DFT results

[r2SCAN meta-GGA] V2Cu (space group P2_1/m, monoclinic): shear modulus G = 67.6 GPa, modulus of elasticity in tension = 178 GPa, Poisson coefficient = 0.32, crystallographic density Dx = 7.16 g/cm3, K = 161 GPa, universal elastic anisotropy index = 0.42
[r2SCAN+rVV10] Ba12As5N2 (space group C2/m): electron population outside the atomic regions per formula unit = 0.26
[r2SCAN meta-GGA] La2Rh4Sn3Sb (space group P-4m2), 119Sn Mössbauer spectrum: mean isomer shift δ with respect to CaSnO3 or SnO2 = 1.68 mm/s
[r2SCAN+rVV10] CsTl2Bi (space group Pmmn, orthorhombic): solar absorptance of an opaque sample = 51 %, visible light transmission (VLT) through a 10 nm film = 28 %, hyperbolic bandwidth = 0.00 eV, average interband dielectric loss factor ε″ over the 800–2500 nm band = 16
[HSE06 hybrid DFT] Ba3RhN3 (space group P6_3/m, hexagonal): computed band gap = 0.00 eV
[r2SCAN meta-GGA] Y2Rh3Ge (space group P6_3/mmc, hexagonal): 4d orbital population per Y atom (occupied states) = 2.1, occupied Y 4d band center relative to the Fermi level = -2.37 eV, 4d orbital population per Rh atom (occupied states) = 8.3, occupied Rh 4d band center relative to the Fermi level = -2.48 eV, 4s orbital population per Ge atom (occupied states) = 1.3, occupied Ge 4s band center relative to the Fermi level = -9.46 eV
[r2SCAN meta-GGA] Ca3Ni8Au (space group R3m, rhombohedral): enthalpy of formation = -0.12 eV per atom
[r2SCAN meta-GGA] Nb3Ru2Au (space group P4/mmm): enthalpy of formation = -0.20 eV per atom
[r2SCAN meta-GGA] BaPd2In5 (space group Immm, orthorhombic): elastic constant C44 = 29.1 GPa, elastic constant C55 = 29.5 GPa, elastic constant C66 = 40.4 GPa
[r2SCAN meta-GGA] CoBiAs (space group P21/c): minimum cobalt–arsenic bond distance d_min = 2.32 angstrom, minimum cobalt–bismuth bond distance d_min = 2.67 angstrom
[r2SCAN meta-GGA] CaAu4ZnAl2 (space group R-3m, rhombohedral): lightness in the CIE L*a*b* color space = 87, CIELAB a* = 2, CIELAB b* (+ yellow, − blue) = 4, C* (CIELAB color) = 5
[r2SCAN+rVV10] Ba3O2Cl2 (space group C2/m): enthalpy of formation = -2.89 eV per atom
[r2SCAN+rVV10] Tl2PmTbSe4 (space group P2/m, monoclinic): out-of-plane hole effective mass (⊥ ab) = 0.17 m_0, hole effective mass along [010] = 0.41 m_0, mh* (∥ a) = 0.41 m_0
[r2SCAN meta-GGA] La3Mg4Si4 (space group Immm): mean Bader basin volume V_Bader of La = 25.9 Å3, mean Bader basin volume V_Bader of Mg = 8.3 Å3, mean Bader basin volume V_Bader of Si = 37.0 Å3
[r2SCAN meta-GGA] LaIr2Si (space group I41/amd): V/N = 19.0 A^3/atom
[r2SCAN+rVV10] TaHTeSe (space group R3m): V/N = 18.8 A^3/atom